DFT results

| Formula | Symmetry | Theory | VRH shear modulus G [GPa] | Isotropic Young's modulus in the Voigt–Reuss–Hill (VRH) scheme [GPa] | Frequency of the highest optical mode at Γ in the computed cell [cm⁻¹] | Mixing energy relative to Co$_{3}$GaAl$_{2}$In and Co$_{3}$GaAl$_{2}$Zn in the C2/m structure [meV per atom] | Voigt-Reuss-Hill Poisson ratio ν$_{VRH}$ | Longitudinal wave speed c$_{L}$ in a polycrystal [km s⁻¹] |
|---|---|---|---|---|---|---|---|---|
| Co6Ga2Al4ZnIn | C2/m | PET-OMat-S (machine-learned potential) | 73.70 | 188.3 | 362.0 | 3.399 | 0.277 | 5.939 |